Simulation summary

With DD-PBE0 on HSE06 geometries, we obtain for the complex formed by a C-for-O substitution and a Si-for-Zr substitution in monoclinic zirconium dioxide [#14] (charge -1, spin 1/2, on the O site with 4 Zr at a mean 2.21 Å, about C1 symmetry, nucleus: Zr with 6 O at 2.04 to 2.30 Å and 1 C at 2.38 Å, 2.38 Å from the atom with the most spin) (remark: this charge is never the stable one) a ⁹¹Zr quadrupole coupling constant CQ of -29.9 MHz and a ∫(ρ↑ − ρ↓) dV over the atom's Voronoi cell of 0.060 electrons. With r2SCAN on HSE06 geometries, we obtain for a Pt-for-Hf substitution in ordered Hf0.5Zr0.5O2 [#7] (polar orthorhombic phase, Hf and Zr in alternate (001) planes, charge -3, spin 1/2, about C1 symmetry, nucleus: Zr with 7 O at 2.02 to 2.33 Å and 1 Pt at 2.77 Å, 2.77 Å from the atom with the most spin) (remark: not checked against measurements; this charge is never the stable one) a ⁹¹Zr quadrupole coupling constant CQ of -33.9 MHz.